Calculated properties

We ran r2SCAN shifted to the HSE06 gap on AgAsF6 [P-31c, no. 163] and found that its refractive index at long wavelengths is 1.48, its electronic permittivity is 2.20, its refractive index at 589 nm is 1.49, its birefringence at long wavelengths is 0.006, its birefringence at 589 nm is 0.007 and its Abbe number is 64.
When Ag2PbSiS4 [I222, no. 23] is calculated with r2SCAN shifted to the HSE06 gap + spin-orbit coupling, the refractive index at long wavelengths is 2.83, the electronic permittivity is 8.01, the refractive index at 589 nm is 3.04, the birefringence at long wavelengths is 0.089, the birefringence at 589 nm is 0.084 and the onset of direct absorption at 1 per μm is 0.83 eV.
We ran r2SCAN shifted to the HSE06 gap on Sm(SeO3)Cl [Pnma, no. 62] and found that its refractive index at long wavelengths is 1.78, its electronic permittivity is 3.17, its refractive index at 589 nm is 1.81, its birefringence at long wavelengths is 0.096, its birefringence at 589 nm is 0.104 and its Abbe number is 40.
When K2PbGeCl6 [R3, no. 146] is calculated with r2SCAN shifted to the HSE06 gap + spin-orbit coupling, the refractive index at long wavelengths is 1.91, the electronic permittivity is 3.65, the refractive index at 589 nm is 2.00, the birefringence at long wavelengths is 0.044, the birefringence at 589 nm is 0.054 and the Abbe number is 13.
We ran r2SCAN shifted to the HSE06 gap on Sr4HgSn2 [R-3m] and found that its refractive index at long wavelengths is 4.20, its electronic permittivity is 17.6, its refractive index at 589 nm is 3.33, its birefringence at long wavelengths is 0.083, its birefringence at 589 nm is 0.123 and its onset of direct absorption at 1 per μm is 0.99 eV.
When Li2Ba2UN4 [C2/m, no. 12] is calculated with r2SCAN shifted to the HSE06 gap, the refractive index at long wavelengths is 2.73, the electronic permittivity is 7.45, the refractive index at 589 nm is 3.16, the birefringence at long wavelengths is 0.178, the birefringence at 589 nm is 0.451 and the onset of direct absorption at 1 per μm is 1.97 eV.
When Rb3CeBi2S6 [C2/m, no. 12] is calculated with r2SCAN+rVV10 shifted to the HSE06 gap, the refractive index at long wavelengths is 2.26, the electronic permittivity is 5.12, the refractive index at 589 nm is 2.35, the birefringence at long wavelengths is 0.149, the birefringence at 589 nm is 0.174 and the Abbe number is 20.
When Nb3SI3Br4 [P3m1, no. 156] is calculated with r2SCAN+rVV10 shifted to the HSE06 gap, the refractive index at long wavelengths is 2.80, the electronic permittivity is 7.83, the refractive index at 589 nm is 2.76, the birefringence at long wavelengths is 0.473, the birefringence at 589 nm is 0.344 and the onset of direct absorption at 1 per μm is 1.52 eV.
We ran r2SCAN shifted to the HSE06 gap on NaLi6TaO6 [R-3m] and found that its refractive index at long wavelengths is 1.78, its electronic permittivity is 3.16, its refractive index at 589 nm is 1.81, its birefringence at long wavelengths is 0.036, its birefringence at 589 nm is 0.039 and its Abbe number is 38.
We ran r2SCAN shifted to the HSE06 gap + spin-orbit coupling on Ba5Bi2O2 [C2/m, no. 12] and found that its refractive index at long wavelengths is 2.98, its electronic permittivity is 8.85, its refractive index at 589 nm is 3.38, its birefringence at long wavelengths is 0.230, its birefringence at 589 nm is 0.469 and its onset of direct absorption at 1 per μm is 1.21 eV.
When Mg2VO2(BO3) [Pbam] is calculated with r2SCAN+U shifted to the HSE06 gap, the refractive index at long wavelengths is 1.81, the electronic permittivity is 3.29, the refractive index at 589 nm is 1.86, the birefringence at long wavelengths is 0.146, the birefringence at 589 nm is 0.212 and the Abbe number is 16.
We ran r2SCAN+rVV10 shifted to the HSE06 gap on HfMo2O8 [P-3m1, no. 164] and found that its refractive index at long wavelengths is 2.02, its electronic permittivity is 4.08, its refractive index at 589 nm is 2.07, its birefringence at long wavelengths is 0.044, its birefringence at 589 nm is 0.046 and its Abbe number is 26.
When C14H16Cl2N4O4 [C2/c] is calculated with r2SCAN+rVV10 shifted to the HSE06 gap, the refractive index at long wavelengths is 1.76, the electronic permittivity is 3.10, the refractive index at 589 nm is 1.81, the birefringence at long wavelengths is 0.242, the birefringence at 589 nm is 0.283 and the Abbe number is 21.
When Tl3Pu3HfS8 [R-3m, no. 166] is calculated with r2SCAN+rVV10 shifted to the HSE06 gap, the refractive index at long wavelengths is 2.58, the electronic permittivity is 6.64, the refractive index at 589 nm is 3.06, the birefringence at long wavelengths is 0.182, the birefringence at 589 nm is 0.636 and the onset of direct absorption at 1 per μm is 2.05 eV.
When Tl3B3Se10 [P-1, no. 2] is calculated with r2SCAN shifted to the HSE06 gap, the refractive index at long wavelengths is 2.64, the electronic permittivity is 6.99, the refractive index at 589 nm is 2.98, the birefringence at long wavelengths is 0.309, the birefringence at 589 nm is 0.382 and the onset of direct absorption at 1 per μm is 2.28 eV.
When C26H20B2Cl2N4O4 [P-1, no. 2] is calculated with r2SCAN+rVV10 shifted to the HSE06 gap, the refractive index at long wavelengths is 1.95, the electronic permittivity is 3.82, the refractive index at 589 nm is 2.17, the birefringence at long wavelengths is 0.719, the birefringence at 589 nm is 1.093 and the onset of direct absorption at 1 per μm is 1.92 eV.
When CsTlCO3 [C2/m, no. 12] is calculated with r2SCAN shifted to the HSE06 gap, the refractive index at long wavelengths is 1.76, the electronic permittivity is 3.11, the refractive index at 589 nm is 1.80, the birefringence at long wavelengths is 0.115, the birefringence at 589 nm is 0.128 and the Abbe number is 25.
When RbTlAu2Se2 [Amm2, no. 38] is calculated with r2SCAN+rVV10 shifted to the HSE06 gap, the refractive index at long wavelengths is 2.63, the electronic permittivity is 6.90, the refractive index at 589 nm is 2.94, the birefringence at long wavelengths is 0.313, the birefringence at 589 nm is 0.353 and the onset of direct absorption at 1 per μm is 1.87 eV.
We ran r2SCAN+rVV10 shifted to the HSE06 gap on K2AcPuTe4 [P2/m, no. 10] and found that its refractive index at long wavelengths is 2.30, its electronic permittivity is 5.30, its refractive index at 589 nm is 2.48, its birefringence at long wavelengths is 0.163, its birefringence at 589 nm is 0.246 and its onset of direct absorption at 1 per μm is 2.39 eV.
When Sr5Si2P6 [Pbam, no. 55] is calculated with r2SCAN+rVV10 shifted to the HSE06 gap, the refractive index at long wavelengths is 2.88, the electronic permittivity is 8.30, the refractive index at 589 nm is 3.19, the birefringence at long wavelengths is 0.038, the birefringence at 589 nm is 0.048 and the onset of direct absorption at 1 per μm is 1.37 eV.
We ran r2SCAN shifted to the HSE06 gap on LiCuCO3 [Ibca] and found that its refractive index at long wavelengths is 1.85, its electronic permittivity is 3.41, its refractive index at 589 nm is 1.90, its birefringence at long wavelengths is 0.064, its birefringence at 589 nm is 0.105 and its Abbe number is 21.
When fergusonite NdNbO4 is calculated with r2SCAN shifted to the HSE06 gap, the refractive index at long wavelengths is 2.08, the electronic permittivity is 4.32, the refractive index at 589 nm is 2.12, the birefringence at long wavelengths is 0.091, the birefringence at 589 nm is 0.100 and the Abbe number is 37.
We ran r2SCAN+rVV10 shifted to the HSE06 gap on LiHgAsCl6 [C2, no. 5] and found that its refractive index at long wavelengths is 2.03, its electronic permittivity is 4.11, its refractive index at 589 nm is 2.11, its birefringence at long wavelengths is 0.163, its birefringence at 589 nm is 0.190 and its Abbe number is 17.
We ran r2SCAN shifted to the HSE06 gap on Ag5Au3S4 [P1, no. 1] and found that its refractive index at long wavelengths is 2.97, its electronic permittivity is 8.82, its refractive index at 589 nm is 3.62, its birefringence at long wavelengths is 0.219, its birefringence at 589 nm is 0.517 and its onset of direct absorption at 1 per μm is 1.83 eV.